With r2SCAN+rVV10, we obtain for Gd4Te7 (P2) a net spin moment of 0.00 Bohr magnetons per atom. Calculations on chalcopyrite BeSnAs2 with HSEsol yield a net spin moment of 0.00 Bohr magnetons per atom.